Simulation summary

r²SCAN+rVV10 predicts that co-substituted orthorhombic HfO2 (space group Pbcn, No. 60) with cation-site occupancies of 12.5% Al and 6.25% Si and 3.12% of the O sublattice unoccupied to balance the charge (stress-free, Hf26Al4Si2O62 SQS supercell, one configuration) has an effective coordination number of Al of 5.2, a mean bond length of Al of 1.905 Å, an effective coordination number of Hf of 5.7, a mean bond length of Hf of 2.075 Å, an effective coordination number of Si of 4.4 and a mean bond length of Si of 1.690 Å. r²SCAN+rVV10 gives beryllium and germanium co-doped zinc blende AlN, 4.17 at.% Be and 4.17 at.% Ge on the cation sublattice (stress-free, Al44Be2Ge2N48 SQS supercell, one configuration) an effective coordination number of Al of 4.0, a mean bond length of Al of 1.887 Å, an effective coordination number of Ge of 4.0, a mean bond length of Ge of 1.872 Å, an effective coordination number of Be of 3.9 and a mean bond length of Be of 1.827 Å. r²SCAN+rVV10 gives monoclinic ZrO2 of space group P21/c doped with Al at a 3.12% cation-site fraction and Cl at a 1.56% anion-site fraction (stress-free, Zr31AlO63Cl SQS supercell, one configuration) an effective coordination number of Al of 5.0, a mean bond length of Al of 1.914 Å, an effective coordination number of Zr of 6.6, a mean bond length of Zr of 2.140 Å, an effective coordination number of O of 3.4 and a mean bond length of O of 2.133 Å. r²SCAN+rVV10 gives rock salt AlN with Li on 8.33% of the cation sites and Hf on 16.7% of the cation sites (stress-free, one quasi-random Al36Hf8Li4N48 cell) an effective coordination number of Al of 5.6, a mean bond length of Al of 2.040 Å, an effective coordination number of Li of 5.7, a mean bond length of Li of 2.162 Å, an effective coordination number of Hf of 5.8 and a mean bond length of Hf of 2.131 Å. r²SCAN+rVV10 predicts that (Mg, Si) co-doped layered hexagonal AlN with 8.33% Mg and 8.33% Si on the cation sites, layers held flat (+3% biaxial strain relative to the wurtzite phase's (0001) plane, one Al40Mg4Si4N48 SQS cell) has an effective coordination number of Al of 4.2, a mean bond length of Al of 1.894 Å, an effective coordination number of Mg of 4.4, a mean bond length of Mg of 2.004 Å, an effective coordination number of Si of 4.2 and a mean bond length of Si of 1.803 Å. r²SCAN+rVV10 predicts that (Zn, Zr) co-doped layered hexagonal AlN with 16.7% Zn and 16.7% Zr on the cation sites, layers held flat (+1% biaxial strain relative to the wurtzite phase's (0001) plane, one Al32Zn8Zr8N48 SQS cell) has an effective coordination number of Al of 3.6, a mean bond length of Al of 1.863 Å, an effective coordination number of Zn of 3.5, a mean bond length of Zn of 1.969 Å, an effective coordination number of Zr of 4.2 and a mean bond length of Zr of 2.055 Å.